atomically adsorbed hydrogen on O-covered Mo$_3$Si(110) (Si-terminated, initial O coverage 5.9 per nm²), A = 1.35 nm²
functional: RPBE//rev-vdW-DF2
remark: the same calculation in rev-vdW-DF2 missed its lab check on clean surfaces
formation energy E$_f$ with respect to gaseous H$_2$: 0.04 eV
change in E$_{ads}$ with respect to the pristine surface (positive = less strongly bound): -0.03 eV

OH adsorbed on Rh(211) with an C precoverage of 7.5 nm⁻², A = 1.07 nm²
functional: r²SCAN+rVV10//rev-vdW-DF2
remark: the same calculation in rev-vdW-DF2 missed its lab check on clean surfaces; the surface itself rearranges; the search may have missed a lower arrangement of the layer; may include a further rebuilding of the surface; the slab's lower magnetic state isn't used
ΔE$_f$ [H$_2$O(g)/H$_2$(g) reference]: -0.31 eV
change in E$_{ads}$ with respect to the pristine surface (positive = less strongly bound): 0.39 eV

N_O point defect close to the interface of amorphous Al$_2$O$_3$ on amorphous InGaZnO$_4$, 5.2 Å into the amorphous Al2O3 from interface 2, at a site bonded to 3 Al, Fermi level at the VBM of amorphous InGaZnO4, against N2 molecules and O2 molecules
functional: r2SCAN meta-GGA
remark: one site in one model; not checked against measurements
formation energy (q = 0): 5.66 eV
formation energy (q = -1): 7.48 eV

interstitial H in amorphous In-Y-O with an In/Y atomic ratio of 5/1, averaged across sites, E$_F$ at the CBM, relative to half the H$_2$ energy
functional: r2SCAN meta-GGA
remark: a learned potential made the glass; not checked against measurements; some of its traps are shallow in r2SCAN, and may ionise in a larger cell
defect formation energy, q = -1: 0.79 eV

Co(cyclo[C(CHCH3)CHCHCHCH])(EtCp) adsorbed on Co/Si-terminated CoSi2(110)
functional: optB88-vdW//rev-vdW-DF2
remark: the same calculation in rev-vdW-DF2 missed its lab check
formation energy E$_f$ with respect to solid cobalt and gaseous CH$_4$ and H$_2$: 13.09 eV

O vacancy holding one H in amorphous In-Sb oxide (In:Sb = 5:1), mean over sites, E$_F$ = E$_{CBM}$, vs. ½O$_2$ and ½H$_2$
functional: DD-PBE0
remark: a learned potential made the glass; not checked against measurements; some of its traps are shallow in r2SCAN, and may ionise in a larger cell
defect formation energy, q = -1: 3.94 eV

interstitial oxygen in amorphous indium gallium zinc oxide (In:Ga:Zn = 4:2:3), at a site where it rests at charge 0 as a peroxide ion, with O bonded to In at 2.14 Å, In at 2.25 Å, In at 2.34 Å, and O bonded to In at 2.15 Å, Fermi level at the conduction band minimum, against ½O2
functional: r2SCAN meta-GGA
remark: a learned potential made the glass; not checked against measurements, and a related check on crystals missed; one site in one model; includes a lasting rearrangement of the glass
defect formation energy, q = -2: -0.12 eV

W_Hf near the interface of monolayer WSe$_2$ capped with amorphous HfO$_2$, 5.9 Å into the amorphous HfO2 from interface 1, at a site bonded to 7 O, Fermi level at the VBM of monolayer WSe2, against bcc W and hcp Hf
functional: HISS
remark: one site in one model; a hybrid's energy for a metal is a doubtful reference; not checked against measurements
formation energy (q = +2): 6.01 eV
formation energy (q = +1): 6.06 eV
formation energy (q = 0): 6.51 eV

CH$_3$CH$_2$O(ads) on Ir(111) at a preadsorbed hfac coverage of 1.9 nm⁻², 1.61 nm² cell, hfac: hexafluoroacetylacetonate
functional: RPBE//rev-vdW-DF2
remark: the same calculation in rev-vdW-DF2 missed its lab check on clean surfaces
ΔE$_{form}$ with CH$_4$, H$_2$O and H$_2$ gases as the energy reference: 3.00 eV

O vacancy near the interface of ZrO$_2$/SiO$_2$ on Si(001), 3.7 Å into the amorphous ZrO2 from interface 3, the second interface of SiO2 with ZrO2, at a site bonded to 3 Zr, Fermi level at the VBM of Si, against O2 molecules
functional: HISS
remark: one site in one model; not checked against measurements
formation energy (q = +1): 5.73 eV
formation energy (q = 0): 6.47 eV

Sc on Al's site near the interface of amorphous Al2O3 on amorphous InGa3Zn2O8, 0.1 Å into the amorphous InGa3Zn2O8 from interface 1, at a site bonded to 5 O, Fermi level at the VBM of amorphous InGa3Zn2O8, against hcp Sc and fcc Al
functional: HSE06 hybrid DFT
remark: one site in one model; a hybrid's energy for a metal is a doubtful reference; not checked against measurements
formation energy (q = 0): -0.53 eV

interstitial hydrogen in amorphous indium silicon zinc oxide (In:Si:Zn = 3:1:2), averaged across sites, E$_F$ at the CBM, relative to half the H$_2$ energy
functional: HSE06 (relaxed in HSE06)
remark: a learned potential made the glass; not checked against measurements; some of its traps are shallow in r2SCAN, and may ionise in a larger cell
defect formation energy, q = -1: 0.38 eV